rutile cell of 8 TiO2 formula units with 2 Ti replaced with Y and 1 O atom removed, lowest arrangement found, (110) film clamped to the lattice of SnO2, space group Imm2 by DFT (PBEsol) (remark: not checked against measurements; for one orientation of the dopants; the film keeps a shear from its dopants' order) -> in-plane strain imposed via the basal lattice parameter (positive = tensile) 0.45 %, in-plane strain ε∥ applied via c (> 0 for tension) 2.93 %
rutile cell of 8 TiO2 formula units with 2 Ti replaced with Sc and 1 O atom removed, most stable configuration found, (110)-oriented film coherently strained on SnO2, Cm symmetry by DFT (PBEsol) (remark: not checked against measurements; for one orientation of the dopants; the film keeps a shear from its dopants' order) -> in-plane strain imposed via the basal lattice parameter (positive = tensile) 2.64 %, in-plane strain ε∥ applied via c (> 0 for tension) 5.53 %